Calculated properties

r²SCAN run on tetragonal Ca4Nd2Sn2CO(111) in P4/mmm, No. 123 finished: surface energy = 1.07 J/m²
r2SCAN+U run on triclinic K5Ni6O12 in P1, No. 1 finished: theoretical band gap = 0.14 eV
r²SCAN run on Sc2SbSe in Pmmn finished: volume = 23.4 Å³ per atom
Boltzmann equation in the hybrid HSE06 run on monoclinic Li2BaGaAlO2N2 in P2/m, No. 10, temperature: 300 finished: mean lattice thermal conductivity at 300 K by the Boltzmann equation in HSE06 = 5.44 W/(m K), lattice thermal conductivity in its worst direction at 300 K by the Boltzmann equation in HSE06 = 3.17 W/(m K), ratio of the best direction's lattice thermal conductivity to the worst's at 300 K by the Boltzmann equation in HSE06 = 3.08, mean width of the phonons, as a share of their frequency, at 300 K by the Boltzmann equation in HSE06 = 1.70 %, share of the lattice thermal conductivity that is tunnelling between modes at 300 K by the Boltzmann equation in HSE06 = 6.00 %
HSE06+D3 run on rhombohedral IOCl in R-3, No. 148 finished: theoretical least direct gap = 3.03 eV, density = 3.87 g/cm³, energy above competing phases = 99 meV/atom
r²SCAN run on trigonal Mg7TiNbO6N3 in P3m1, No. 156 finished: contrast of the reflectance between polarisations at 555 nm = 27 points
r2SCAN+rVV10 run on Cs2AgTaTe4 in P-1 finished: energy of formation = -0.77 eV per atom
Boltzmann equation in r2SCAN run on PKU-5 (Al4B6O15), temperature: 300 finished: mean lattice thermal conductivity at 300 K by the Boltzmann equation in r2SCAN = 14.64 W/(m K), lattice thermal conductivity in its worst direction at 300 K by the Boltzmann equation in r2SCAN = 10.67 W/(m K), ratio of the best direction's lattice thermal conductivity to the worst's at 300 K by the Boltzmann equation in r2SCAN = 2.12, mean width of the phonons, as a share of their frequency, at 300 K by the Boltzmann equation in r2SCAN = 0.80 %, share of the lattice thermal conductivity that is tunnelling between modes at 300 K by the Boltzmann equation in r2SCAN = 2.96 %
r²SCAN run on PdF2-type CoF2(111) finished: surface energy = 0.62 J/m²
r²SCAN run on hexagonal Ti5HgB8 in P-6m2, No. 187 finished: energy of formation = -0.97 eV per atom
r²SCAN run on CoRu3Sb9Te3 in R3 finished: shear modulus = 65 GPa, Young's modulus = 159 GPa
r2SCAN+rVV10 run on tetragonal SiTe2 in I-42d, No. 122 finished: volume = 33.2 Å³ per atom
HSE06 with independent particles run on rhombohedral NaLaPt2O6 in R3, No. 146 finished: Abbe number on HSE06's bands = 16.8, electronic permittivity by independent particles on HSE06's bands = 4.88, absorption coefficient at 193 nm on HSE06's bands = 109.14 per μm
r²SCAN run on orthorhombic TmTa4B10 in Cmmm, No. 65 finished: density = 11.72 g/cm³, energy above competing phases = 50 meV/atom, states at Fermi level = 0.24 per eV per atom
GGA-PBEsol run on rhombohedral TiVC2(10-14) in R-3m, No. 166 finished: work function = 4.17 eV
r²SCAN run on cubic Li4ScZn12Al12 in I-43m, No. 217 finished: bulk modulus = 77 GPa
Boltzmann equation in r2SCAN, with Ag's mass set to 23 run on Sr2AgCd2V3O12 in I41/acd, temperature: 300, mass of: Ag, mass: 23.0 finished: share of the lattice thermal conductivity that is tunnelling between modes at 300 K by the Boltzmann equation in r2SCAN, with one element's mass changed = 49.00 %, share of the heat-carrying phonons' scattering that is by four-phonon collisions at 300 K by the Boltzmann equation in r2SCAN, with one element's mass changed = 19.0 %, free path beyond which half of the heat is carried at 300 K by the Boltzmann equation in r2SCAN, with one element's mass changed = 10.8 nm, lattice thermal conductivity along a at 300 K by the Boltzmann equation in r2SCAN, with one element's mass changed = 1.27 W/(m K), lattice thermal conductivity along b at 300 K by the Boltzmann equation in r2SCAN, with one element's mass changed = 1.27 W/(m K), lattice thermal conductivity along c at 300 K by the Boltzmann equation in r2SCAN, with one element's mass changed = 1.39 W/(m K)
r²SCAN run on Mg2InH2 in I4/mmm, spin-orbit: if heavy finished: resistivity at 300 K of a square wire 8 nm wide in r2SCAN, with any correction for spin-orbit coupling = 13.7 μΩ cm
r²SCAN run on Be2B2O5 in Cm finished: density = 3.05 g/cm³, energy above competing phases = 84 meV/atom, cohesive energy = 6.48 eV/atom
anisotropic Eliashberg theory in r2SCAN run on cubic Tm4PtAl in F-43m, No. 216 finished: superconducting temperature by anisotropic Eliashberg theory in r2SCAN = 1.7 K
r²SCAN run on trigonal InTi5N4 in P-3m1, No. 164 finished: volume = 11.4 Å³ per atom
r2SCAN+rVV10 run on monoclinic InAl2Sb3 in Cc, No. 9 finished: density = 4.80 g/cm³, energy above competing phases = 1 meV/atom, cohesive energy = 3.31 eV/atom
r2SCAN+rVV10 run on TlNbI6 in R3, (20-25) surface finished: surface energy = 0.18 J/m²
Ziman's formula (on r2SCAN's electron-phonon coupling, with PBEsol's spin-orbit correction) run on orthorhombic Pt2Ag5H4 in Cmmm, No. 65, spin-orbit: if heavy finished: rise of the phonon-limited resistivity with temperature at 300 K in r2SCAN, with any correction for spin-orbit coupling = 0.379 % per K
r²SCAN run on trigonal Al2HfTi5N9H2(0001) in P3m1, No. 156 finished: surface energy = 0.04 J/m²
Boltzmann equation in PET-MAD, on a structure that the potential relaxed and DFT didn't run on KNaAl2S4 in Pbca, temperature: 300 finished: mean lattice thermal conductivity at 300 K by the Boltzmann equation in a learned potential = 1.29 W/(m K), mean lattice thermal conductivity with one isotope of each element at 300 K by the Boltzmann equation in a learned potential = 1.30 W/(m K), mean width of the phonons, as a share of their frequency, at 300 K by the Boltzmann equation in a learned potential = 2.99 %, share of the lattice thermal conductivity that is tunnelling between modes at 300 K by the Boltzmann equation in a learned potential = 32.03 %, share of the heat-carrying phonons' scattering that is by four-phonon collisions at 300 K by the Boltzmann equation in a learned potential = 10.0 %, free path beyond which half of the heat is carried at 300 K by the Boltzmann equation in a learned potential = 18.9 nm
r²SCAN run on orthorhombic RaGaSi5 in Pnma, No. 62 finished: shear modulus = 63 GPa, Young's modulus = 147 GPa
G0W0 with spin-orbit coupling run on tetragonal LiCa2SbO in P4/mmm, No. 123 finished: theoretical band gap = 1.45 eV
linear response in r2SCAN run on cubic ThTl3 in Pm-3m, No. 221 finished: electron-phonon coupling λ in r2SCAN = 0.45
r²SCAN run on hexagonal Pa3Tc2RuSn3 in P-62m, No. 189 finished: shear modulus = 28 GPa, Young's modulus = 79 GPa
r2SCANh run on orthorhombic CaHgTi2O6 in Ama2, No. 40 finished: volume = 11.2 Å³ per atom
r²SCAN run on monoclinic Os8Ga4Sn3Ge6 in C2/c, No. 15 finished: volume = 15.9 Å³ per atom